{"compound": "Mg2Si2GeO8", "space_group": "C2, #5", "method": "AM05", "volume [Å³ per atom]": 9.6}
{"compound": "Rb2NaIrO6", "space_group": "Fm-3m, #225", "method": "HSE06", "optical absorption threshold at 10 per micron [eV]": 2.186, "spectral reflectance at 589 nm [%]": 32.48, "refractive index at 589 nm": 3.636, "Im(ñ) at 589 nm": 0.221, "refractive index at 193 nm": 1.636, "Im(ñ) at 193 nm": 0.001}
{"compound": "Cd3Se2Te", "space_group": "Imm2", "method": "LDA", "ΔHf [eV atom⁻¹]": -0.48}
{"compound": "NaLi3Sr2Se4", "space_group": "Cm", "method": "r²SCAN", "volume [Å³ per atom]": 24.5}
{"compound": "Ta3Ni", "space_group": "P4/mmm, #123", "method": "OFR2", "volume [Å³ per atom]": 16.0}
{"compound": "HfRhPt", "space_group": "P63/mmc", "method": "vdW-DF-cx", "ΔHf [eV atom⁻¹]": -0.95}
{"compound": "Freon 13", "space_group": "Cmc21, #36", "system": "at a pressure of 2 GPa", "method": "r2SCAN+D3(BJ)", "lowest zone-centre optic mode frequency (negative when imaginary) [1/cm]": 46.28}
{"compound": "r-BN", "space_group": "R3m", "system": "-1.5% biaxial strain in the (0001) plane", "method": "r2SCAN+rVV10", "E_strained − E_unstrained [meV per atom]": 14.93, "mean biaxial stress (tension positive) [GPa]": -18.43}
{"compound": "LaSc3Se4O4", "space_group": "C2", "method": "HSE06", "volume [Å³ per atom]": 16.9}
{"compound": "Ti2Co3Cu", "space_group": "R-3m, #166", "method": "SevenNet-l3i5 (machine-learned potential)", "volume [Å³ per atom]": 12.7}
{"compound": "K2AcLuSe4", "space_group": "P2/m", "method": "PBEsol", "ΔHf [eV atom⁻¹]": -1.71}
{"compound": "MgFePt2", "space_group": "P4/mmm, #123", "system": "+1% biaxial strain in (001), no Poisson relaxation", "method": "PBEsol", "lowest zone-centre optic mode frequency (negative when imaginary) [1/cm]": 80.89}
{"compound": "CIN", "space_group": "R3m", "method": "HSE12", "theoretical direct gap Eg,dir [eV]": 6.241}
{"compound": "rutile molybdenum(IV) oxide", "space_group": "P42/mnm, #136", "method": "PBEsol+SOC", "magnetization M [μB/atom]": 0.61}
{"compound": "BaCuAl3", "space_group": "I4mm, #107", "method": "PET-OMat-S (machine-learned potential)", "lowest zone-centre optic mode frequency (negative when imaginary) [1/cm]": 95.56}
{"compound": "GaAl2BN4", "space_group": "Pm, #6", "method": "PET-OMAD-S (machine-learned potential)", "G_Hill [GPa]": 121.2, "aggregate Young's modulus Y (VRH) [GPa]": 306.6, "ν (Hill average)": 0.265, "Vickers hardness HV from an empirical formula [GPa]": 18.31, "longitudinal acoustic velocity (polycrystalline average) [km s⁻¹]": 9.509, "transverse elastic wave velocity in the polycrystal [km s⁻¹]": 5.380}
{"compound": "Ir2In2B", "space_group": "Immm, #71", "method": "HSE12", "theoretical E_gap [eV]": 0.00}
{"compound": "Cd3HgSe4", "space_group": "P-43m", "method": "Stillinger-Weber (force field)", "volume [Å³ per atom]": 27.8}
{"compound": "LuGaTe3", "space_group": "Cmc21, #36", "method": "r2SCAN+D3(BJ)", "volume [Å³ per atom]": 32.9}
{"compound": "MoCoRh5Al", "space_group": "Pmmm, #47", "method": "r²SCAN", "remark": "without LO-TO splitting", "highest optical phonon frequency at Γ [1/cm]": 293}
{"compound": "GaAl2NP2", "space_group": "Imm2, #44", "method": "PET-OMAD-S+D3(BJ) (machine-learned potential)", "remark": "without LO-TO splitting", "highest optical phonon frequency at Γ [1/cm]": 703}
{"compound": "TiTa2Ru", "space_group": "Immm, #71", "method": "PBEsol", "ρ(300 K) [micro-ohm cm]": 9.9}
{"compound": "ordered Al0.5Ga0.5Te0.25Se0.5S0.25", "space_group": "Pm, #6", "method": "MS2", "remark": "doubtful: it includes the strain energy of another functional's geometry", "ΔHf [eV atom⁻¹]": -0.67}
{"compound": "Nb2Ru2CN", "space_group": "Imm2, #44", "method": "LDA", "density of electronic states g(E) within roughly 0.2 eV on either side of the Fermi level [states/eV per atom]": 0.771}